DFT results

Within r²SCAN, monoclinic Pt2KP2 (space group C2/m) is found to have an average volume per atom of 22 A^3/atom.
Within r²SCAN, La2NiCu (space group Fm-3m) is found to have an average volume per atom of 23 A^3/atom.